DFT results

rev-vdW-DF2 predicts that the decomposition of surface-bound (CH3)2NNH2 to surface-bound CH3N(CH2)NH2 and H on Ir(111) with 7.8 coadsorbed CO per nm² (slab cell with a surface area of 1.03 nm²) (remark: this method missed its lab check on clean surfaces' barriers; the layer rearranges into a higher form than its reference, and a lower one may exist) has a transition-state energy relative to the adsorbed reactant of 1.10 eV and a coverage-induced shift of the transition-state energy from its clean-surface value, both relative to the gas phase of 0.99 eV.

optB88-vdW//rev-vdW-DF2 predicts that the decomposition of adsorbed RhO(hfac) to adsorbed RhO and adsorbed hfac on Rh(100) (hfac: hexafluoroacetylacetonate) (remark: the same calculation in rev-vdW-DF2 missed its lab check; an earlier saddle may be higher) has a transition-state energy relative to the adsorbed reactant of 0.53 eV.

rev-vdW-DF2 gives SiH4* dissociation to SiH3* + H* on F/Mo(321) with 10.8 F atoms/nm² (slab cell with a surface area of 1.11 nm²) (remark: this method missed its lab check on clean surfaces' barriers; the layer rearranges into a higher form than its reference, and a lower one may exist; an adsorbed state may be short-lived; it may split as it lands; the saddle has no imaginary mode on a rigid slab) a transition-state energy relative to the adsorbed reactant of 0.14 eV.

optB88-vdW//rev-vdW-DF2 gives the reaction AlClF2* → AlClF* + F* on Al/Ru-terminated RuAl(110) (remark: the same calculation in rev-vdW-DF2 missed its lab check; the top lies below the separated reactants or products) a transition-state energy relative to the adsorbed reactant of 0.52 eV and a transition-state energy referenced to the vapor-phase reactant of -1.51 eV.

rev-vdW-DF2 predicts that the decomposition of SiH4* to SiH3* + H* over silicon-terminated NbSi2(10-12) with preadsorbed iodine (5.2 atoms/nm²) (slab cell with a surface area of 1.53 nm²) (remark: this method missed its lab check on clean surfaces' barriers; the layer rearranges into a higher form than its reference, and a lower one may exist; the surface itself rearranges) has a transition-state energy relative to the adsorbed reactant of 0.19 eV.

r²SCAN+rVV10//rev-vdW-DF2 predicts that the reaction SiH2I2* → SiH2I* + I* on Si-terminated NiSi2(111) precovered with 5.2 CH2CHCH2 per nm² (1.15 nm² cell) (remark: the same calculation in rev-vdW-DF2 missed its lab check on clean surfaces' barriers; the surface itself rearranges; the layer has a lower arrangement that the search missed; the barrier may be too high, as the path starts above the reactants' lowest state; the layer rearranges into a higher form than its reference, and a lower one may exist; the search may have missed a lower arrangement of the layer; only an estimate, as no saddle converged) has a transition-state energy relative to the adsorbed reactant of 1.78 eV and a reverse activation barrier from the separately adsorbed products of 2.41 eV.

r²SCAN+rVV10//rev-vdW-DF2 predicts that bond cleavage in Si2H6* giving SiH3SiH2* + H* on Si-terminated C54-TiSi2(111) after preadsorption of 5.9 I atoms nm⁻² (slab cell with a surface area of 1.36 nm²) (remark: the same calculation in rev-vdW-DF2 missed its lab check on clean surfaces' barriers; the layer has a lower arrangement that the search missed; the surface itself rearranges; the layer rearranges into a higher form than its reference, and a lower one may exist) has a transition-state energy relative to the adsorbed reactant of 0.64 eV.

r²SCAN+rVV10//rev-vdW-DF2 gives the reaction Al(Me-amd)Cl2* → Al(Me-amd)Cl* + Cl* on Al/Cu-terminated η2-CuAl(001) (axes b < c < a) (Me-amd: N,N'-dimethylacetamidinate) (remark: the same calculation in rev-vdW-DF2 missed its lab check) a transition-state energy relative to the adsorbed reactant of 0.46 eV and a transition-state energy referenced to the vapor-phase reactant of -1.74 eV.

r²SCAN+rVV10//rev-vdW-DF2 gives the reaction CH3CH(CH3)OH* → CH3C(CH3)OH* + H* on Ru(0001) precovered with 1.3 dmpd per nm² (1.59 nm² cell, dmpd: 2,4-dimethylpentadienyl) (remark: the same calculation in rev-vdW-DF2 missed its lab check on clean surfaces' barriers) a transition-state energy relative to the adsorbed reactant of 0.78 eV.

optB88-vdW//rev-vdW-DF2 predicts that the reaction AlH3(N(CH3)3)* → AlH3* + N(CH3)3* on Al/Ni-terminated NiAl(110) precovered with 3.0 (EtCp) per nm² (1.64 nm² cell) (remark: the same calculation in rev-vdW-DF2 missed its lab check on clean surfaces' barriers; the layer rearranges into a higher form than its reference, and a lower one may exist; only an estimate, as no saddle converged) has a transition-state energy relative to the adsorbed reactant of 0.74 eV.

rev-vdW-DF2 gives the decomposition of SiH3N(CH3)2* to SiH2N(CH3)2* + H* over silicon-terminated TaSi2(10-12) with preadsorbed chlorine (7.9 atoms/nm²) (slab cell with a surface area of 1.53 nm²) (remark: this method missed its lab check on clean surfaces' barriers; the surface itself rearranges; the layer rearranges into a higher form than its reference, and a lower one may exist; an adsorbed state may be short-lived; it may split as it lands; the layer has a lower arrangement that the search missed; may include a further rebuilding of the surface) a transition-state energy relative to the adsorbed reactant of 0.12 eV.

r²SCAN+rVV10//rev-vdW-DF2 predicts that the conversion of cyclo[C(CH3)(NCH3)N(CH3)SiH]* into SiHN(C(CH3)(NCH3))(CH3)* on nickel(111) (remark: the same calculation in rev-vdW-DF2 missed its lab check) has a transition-state energy relative to the adsorbed reactant of 0.32 eV.

RPBE//rev-vdW-DF2 predicts that the reaction SiCl3OH* → SiCl2OH* + Cl* on Mo/Si-terminated tetragonal MoSi2(110) has a transition-state energy relative to the adsorbed reactant of 0.01 eV and a transition-state energy referenced to the vapor-phase reactant of -0.29 eV.

RPBE//rev-vdW-DF2 gives the PtF(a) → Pt(a) + F(a) dissociation step on the Pt(111) facet a transition-state energy relative to the adsorbed reactant of 1.33 eV.

optB88-vdW//rev-vdW-DF2 gives CoSi2(110), Co/Si-terminated: C2H4* → 2 CH2* (remark: the same calculation in rev-vdW-DF2 missed its lab check) a transition-state energy relative to the adsorbed reactant of 1.43 eV and a transition-state energy referenced to the vapor-phase reactant of -0.05 eV.

rev-vdW-DF2 predicts that the reaction Hf(N(CH3)2)4(NH)* → Hf(N(CH3)2)3(NH)* + N(CH3)2* on Hf/N-terminated HfN(100) (remark: this method missed its lab check) has a transition-state energy relative to the adsorbed reactant of 0.61 eV.

r²SCAN+rVV10//rev-vdW-DF2 gives the reaction Si3H8* → SiH3SiHSiH3* + H* on Si-terminated HfSi(210) (axes b < c < a) (remark: the same calculation in rev-vdW-DF2 missed its lab check; an adsorbate has partly split; the barrier may be too low, as DFT didn't follow the whole path) a transition-state energy relative to the adsorbed reactant of 0.76 eV.

rev-vdW-DF2 predicts that the reaction SiH3CH3* → CH3* + SiH3* on Si-terminated IrSi(011) (axes b < a < c) precovered with 2.5 CH2CHCH2 per nm² (slab cell with a surface area of 1.57 nm²) (remark: this method missed its lab check on clean surfaces' barriers) has a transition-state energy relative to the adsorbed reactant of 1.97 eV, a transition-state energy referenced to the vapor-phase reactant of 1.67 eV and a coverage-induced shift of the transition-state energy from its clean-surface value, both relative to the gas phase of 0.54 eV.

optB88-vdW//rev-vdW-DF2 predicts that the reaction AlH3(N(CH3)3)* → AlH2(N(CH3)3)* + H* on Al-terminated Al3Ta(110) precovered with 5.7 I per nm² (slab cell with a surface area of 1.4 nm²) (remark: the same calculation in rev-vdW-DF2 missed its lab check on clean surfaces' barriers; the layer rearranges into a higher form than its reference, and a lower one may exist; an adsorbed state may be short-lived) has a transition-state energy relative to the adsorbed reactant of 0.36 eV.

optB88-vdW//rev-vdW-DF2 gives WCl5(ads) → WCl4(ads) + Cl(ads) on WSi2(112) (tetragonal, Si termination, W precoverage 18.5 nm⁻²) (slab cell with a surface area of 1.24 nm²) (remark: the same calculation in rev-vdW-DF2 missed its lab check on clean surfaces' barriers; an adsorbed state may be short-lived; it may split as it lands; the layer is metastable; the saddle is mainly another motion than the bond's breaking; further bonds break past the saddle) a transition-state energy relative to the adsorbed reactant of 0.09 eV.

rev-vdW-DF2 gives the reaction Si2Cl6* → SiCl2SiCl3* + Cl* on Si-terminated PtSi(011) (axes b < a < c) precovered with 5.7 Cl per nm² (slab cell with a surface area of 1.58 nm²) (remark: this method missed its lab check on clean surfaces' barriers; the surface itself rearranges; DFT didn't follow the whole path) a transition-state energy relative to the adsorbed reactant of 2.19 eV and a transition-state energy referenced to the vapor-phase reactant of 1.86 eV.

optB88-vdW//rev-vdW-DF2 gives the reaction Si2Cl6* → 2 SiCl3* on Co/Si-terminated CoSi(100) precovered with 0.6 iPr-dad per nm² (1.56 nm² cell, iPr-dad: 1,4-diisopropyl-1,4-diazabutadiene) (remark: the same calculation in rev-vdW-DF2 missed its lab check on clean surfaces' barriers; an adsorbed state may be short-lived; the saddle is mainly another motion than the bond's breaking; further bonds break past the saddle) a transition-state energy relative to the adsorbed reactant of 0.21 eV.

rev-vdW-DF2 predicts that the dissociation of adsorbed CH2CNH into adsorbed CH2CN and H on Ni/Si-terminated NiSi(010) (b < a < c setting) (remark: this method missed its lab check) has a transition-state energy relative to the adsorbed reactant of 1.37 eV and a transition-state energy referenced to the vapor-phase reactant of -1.48 eV.

optB88-vdW//rev-vdW-DF2 gives cleavage of hydrogen from surface-bound CH3CH(CH3)NH, with CH3CH(CH3)N and H both staying adsorbed, on Ni2Al3(10-11) terminated by aluminum (remark: the same calculation in rev-vdW-DF2 missed its lab check) a transition-state energy relative to the adsorbed reactant of 1.51 eV.

rev-vdW-DF2 gives the reaction Al(CH3CH(CH2)CH3)2(hfac)* → Al(CH3CH(CH2)CH3)2* + hfac* on Al/Cu-terminated θ-CuAl2(101) (hfac: hexafluoroacetylacetonate) (remark: this method missed its lab check; the surface itself rearranges; DFT didn't follow the whole path) a transition-state energy relative to the adsorbed reactant of 1.08 eV and a transition-state energy referenced to the vapor-phase reactant of -0.80 eV.

r²SCAN+rVV10//rev-vdW-DF2 predicts that Ta(CH3OH)(CH3O)(NH2)* decomposition to Ta(CH3O)(NH2)* and CH3OH* over the N-terminated (10-11) facet of epsilon-TaN (remark: the same calculation in rev-vdW-DF2 missed its lab check) has a transition-state energy relative to the adsorbed reactant of 0.73 eV.

rev-vdW-DF2 predicts that the reaction Mo(NH3)Br* → MoBr* + NH3* on Mo/N-terminated β-Mo2N(001) (remark: this method missed its lab check) has a transition-state energy relative to the adsorbed reactant of 0.61 eV.

optB88-vdW//rev-vdW-DF2 predicts that SiH2I2(a) → SiH2I(a) + I(a) on Ti5Si3(0001)-Si/Ti (remark: the same calculation in rev-vdW-DF2 missed its lab check; the program warned about an electronic state; an adsorbate has partly split; it probably has a faster way to split) has a transition-state energy relative to the adsorbed reactant of 0.30 eV.

RPBE//rev-vdW-DF2 predicts that HCO* → CH* + O* on the Ni-terminated δ-Ni2Si(100) surface (b < a < c setting) with 15.3 Si/nm² preadsorbed (slab cell with a surface area of 1.05 nm²) has a transition-state energy relative to the adsorbed reactant of 0.67 eV, a reverse activation barrier from the separately adsorbed products of 2.48 eV and a coverage-induced shift of the transition-state energy from its clean-surface value, both relative to the gas phase of -0.87 eV.